Calculated properties

Compound; Case; Functional; Remark; Result
diamond (carbon); hydrogen interstitial (Hᵢ), neutral, 1 unpaired electron; r²SCAN; -; "separation between the hydrogen atom and each of its 2 nearest carbon atoms 1.13 Å; H–C stretching force constant for the 2 nearest C neighbors 3.4 eV/Å²; d(H–C) for the 3rd–8th nearest C atoms 2.00 Å; H–C stretching force constant for the 3rd to 8th nearest C atoms 4.1 eV/Å²"
3C-silicon carbide; hydrogen interstitial (Hᵢ), charge +1; r²SCAN; its structure depends on the supercell's size; "distance between H and its nearest C neighbour 1.11 Å; distance between H and its nearest Si neighbour 1.78 Å; H–Si distance (2nd to 3rd nearest Si atoms) 2.07 Å; H–C distance to the 2nd nearest C atom 2.08 Å; d(H–C) for the 3rd–4th nearest C atoms 2.36 Å"